First-principles data

Task: estimate the SevenNet-0 (machine-learned potential) result for SnSi3 (P-4m2, tetragonal) (+2% (110) biaxial strain, out-of-plane dimension fixed) (remark: without LO-TO splitting).
Answer: highest-frequency Γ mode without LO–TO splitting 398 cm⁻¹

Task: estimate the DFT-PBEsol result for Bi3Sb (R3m, rhombohedral) (+1.5% biaxial strain parallel to (0001)).
Answer: ε_zz (z normal to the (0001) plane) -1.741 %

Task: estimate the DFT-PBEsol result for Cd2SSe (Cm).
Answer: mass density 5.265 g/cm^3, average distance from each atom to its closest neighbor 2.557 Å, unit cell dimension a 15.56 Å, lattice constant b 4.218 Å, unit-cell edge length c 7.306 Å and cell angle beta (conventional cell) 117.9 °

Q: What does DFT-HSE06 give for mercury telluride (P3221, trigonal) (+0.75% biaxial strain parallel to (0001))?
A: The theoretical VBM–CBM gap is 0.72 eV.
As measured, unstrained HgTe (zincblende, F-43m) has a band gap of 0.0 eV (298 K, zero-gap, direct).

Task: estimate the DFT-HSE06 result for a 2D form of Mo3Se5S (remark: doubtful).
Answer: conduction band minimum below the vacuum level 3.97 eV

Q: What does DFT (LDA) give for Ga2Sc2SbN5 (I-4m2, tetragonal) (remark: doubtful: the gap is so narrow that the bands may be inverted)?
A: The electron effective mass m* is 1.85 m_0.

Q: What does LDA (VWN) give for FePt3 (Cmmm, orthorhombic) (+4.5% (001) biaxial strain, out-of-plane dimension fixed)?
A: The net spin moment is 1.01 μ_B/atom.
Experiment gives unstrained FePt3 (disordered, Fm-3m) a saturation moment per atom of 1 μB (disordered by plastic deformation, 24.9 at.% Fe).

Q: What does revPBE give for Mo3WSe2Te6 (P3m1, trigonal) (remark: doubtful: it includes the strain energy of another functional's geometry)?
A: The formation energy from the elements is -0.20 eV per atom.